{"formula": "Hf3Sn", "sg": "Cmcm, No. 63", "case": "(110) facet", "xc": "r²SCAN", "surface energy γ [J m⁻²]": 1.6}